Calculated properties

r2SCAN predicts that Sr2PtAl in Amm2, no. 38 has an electrons per atom (filled shells, Pt 5d) of 9.4, a band centre from the Fermi level (filled shells, Pt 5d) of -3.21 eV, an electrons per atom (filled shells, Al 3p) of 2.8 and a band centre from the Fermi level (filled shells, Al 3p) of -2.00 eV. r2SCAN gives MgPtIrO6 in P-31c, no. 163 a cohesive energy with spin-orbit coupling of 4.54 eV/atom. r2SCAN gives Pr2WN4 in Fddd, no. 70 (remark: 4f levels left out) an energy above hull of 26 meV/atom, a density of 7.40 g/cm³ and a formation energy with spin-orbit coupling of -1.301 eV/atom. r2SCAN gives Sr3In2Ga3 in Cmcm, no. 63 a unscreened plasma energy of free electrons of 2.53 eV, a least unscreened plasma energy over polarisations of 1.84 eV, a lowest plasmon of 11.71 eV, a sunlight absorbed by an opaque piece of 44 %, a daylight through a 10 nm film of 17 % and a width of hyperbolic range of 0.00 eV. r2SCAN predicts that MgPd15In4 in P4/mmm has a nearest neighbours (Mg–Pd) of 2.78 Å, a nearest neighbours (Pd–Pd) of 2.78 Å and a nearest neighbours (Pd–In) of 2.82 Å. r2SCAN gives Sr3Pd2Al9 in Immm a mean Bader basin volume (Sr) of 18.7 Å³, a mean Bader basin volume (Pd) of 29.0 Å³ and a mean Bader basin volume (Al) of 20.1 Å³. r2SCAN predicts that LaCo2 in P6/mmm, no. 191 has a volume of 20 Å³ per atom. r2SCAN gives Mg2Pt3Al in Cmmm, no. 65 a width of hyperbolic range of 0.00 eV and a mean interband ε2 from 800 to 2500 nm of 23.